r2SCAN+rVV10 run on KBiPtHfO6 in R3 finished: formation energy = -1.96 eV per atom
HSEsol run on Na2ZnS2 in Ibam finished: formation energy = -1.11 eV per atom
r2SCAN meta-GGA run on PmHg6Zn in Fm-3m finished: volume = 24.5 Å³ per atom
r2SCAN meta-GGA run on cubic Laves phase YAl2 finished: density = 3.92 g/cm³, energy above competing phases = -93 meV/atom, cohesive energy = 4.35 eV/atom, states at Fermi level = 0.60 per eV per atom; vs expt.: density 3.933 g/cm³ (X-ray density)
r2SCAN meta-GGA run on Mg5Pt2Sn in R-3m finished: density = 7.14 g/cm³, cohesive energy = 3.39 eV/atom, states at Fermi level = 0.30 per eV per atom
HSE06 hybrid DFT run on BaSe2 in C2/c finished: calculated least direct gap = 1.75 eV
r2SCAN+U run on LiTiVO4 in Imma finished: formation energy = -2.84 eV per atom
r2SCAN meta-GGA run on KIn2 in Imma finished: volume = 31.9 Å³ per atom
DFT (PBE) run on GaPO4 in C2221 finished: magnetic moment = 0.00 μB per atom
r2SCAN meta-GGA run on KMnTe2 in I-4m2 finished: volume = 33.6 Å³ per atom
r2SCAN meta-GGA run on Gd(TeO3)F in P21/m (remark: the magnetic order is undecided) finished: largest atomic moment = 6.85 μB, magnetisation = 0.74 T, lead of parallel spins over the best other order = 0.0 meV per magnetic atom
r2SCAN meta-GGA run on CaMgRh2B2 in P-3m1 finished: density = 5.27 g/cm³, energy above competing phases = 200 meV/atom, cohesive energy = 4.91 eV/atom, states at Fermi level = 0.49 per eV per atom
vdW-DF3-opt2 run on γ-InSe in R3m finished: magnetic moment = 0.00 μB per atom
r2SCAN meta-GGA run on Gd4Th3O12 in P-1 finished: formation energy = -3.89 eV per atom
r2SCAN meta-GGA run on BaBO2Cl in P21 finished: volume = 19.1 Å³ per atom
PBE+U fit to orders, mean field run on Cr2VWO8 in Immm, transition: Curie finished: mean-field Curie temperature by the fit to orders = 174 K